Calculated properties

Task: estimate the LAK on r2SCAN geometries result for an O atom (bonded to 1 In and 2 Zn at 1.87 to 2.06 Å) in low-density amorphous InGaZnO<sub>4</sub> (4.75 g/cm³) (defect-free quenched configuration #4) (remark: such values missed their lab check; a learned potential made the glass).
Answer: ¹⁷O quadrupole coupling constant (C_Q) 4.74 MHz